beta-VTeO$_{4}$; r2SCAN+U, with HSE06's ε∞; static dielectric constant 11.0
Y3GaSe2 (Immm); Boltzmann equation in r2SCAN (remark: without scattering by electrons; metallic, and in good metals electrons carry most of the heat; the lattice part leaves out scattering by electrons, so may be too high); lattice thermal conductivity anisotropy ratio κ$_{max}$/κ$_{min}$ at 300 K (BTE, r2SCAN) 1.57; 300 K lattice thermal conductivity (LTC) in the lowest-κ direction from r2SCAN Boltzmann transport calculations 16.00 W/mK; Tr(κ$_{L}$)/3 at 300 K from DFT (r2SCAN) and the Boltzmann transport equation 19.68 W/mK; mean phonon thermal conductivity κ$_{ph}$ at 300 K and 20 nm grain size calculated with the r2SCAN functional 6.42 W/mK
orthorhombic ordered K$_{0.8}$Na$_{0.2}$TaO$_{3}$ (Pmm2); r2SCANh (remark: without LO-TO splitting); highest phonon wavenumber at q = 0 (without LO–TO splitting) 932 cm-1
rhombohedral Ca1 Sb2 Sn2 (R$\bar{3}$m); r2SCAN+rVV10; ħω_p,a 1.23 eV; b-axis plasma energy ħω_p 1.23 eV; plasma frequency for light polarized along c 0.83 eV; maximum directional plasma frequency ω$_{p}$,max 1.23 eV
cubic Ni7 O8 (Fm$\bar{3}$m); r2SCAN+U; modulus of elasticity in shear 99 GPa; Young modulus 252 GPa
trigonal ordered Mg$_{0.2}$Zn$_{0.8}$O (P3m1); DD-r2SCANH with spin-orbit coupling; DD-r²SCANH E$_{g}$(min. direct) − E$_{g}$(fundamental) 0.00 eV
trigonal Ba1 O6 Pb1 Te1 (P312); r²SCAN; BTE-calculated LTC along the a axis at 300 K using r2SCAN 4.41 W/mK; b-axis lattice thermal conductivity at 300 K from the Boltzmann transport equation with r2SCAN 4.41 W/mK; c-axis phonon thermal conductivity κ$_{ph}$ at T = 300 K (Boltzmann transport equation, r²SCAN meta-GGA) 2.74 W/mK; Λ at κ$_{cum}$/κ$_{L}$ = 0.5 (r2SCAN phonon BTE, 300 K) 28.5 nm; mean κ$_{lat}$ at 300 K with no phonon–isotope scattering (r2SCAN phonon BTE) 3.87 W/mK; four-phonon scattering fraction for heat-carrying modes at 300 K from the Boltzmann transport equation with r2SCAN 6.7 %
orthorhombic Hg1 Mg2 S3 (Fdd2); strained cells' levels (r2SCAN, without spin-orbit coupling); electron DP constant 2.9 eV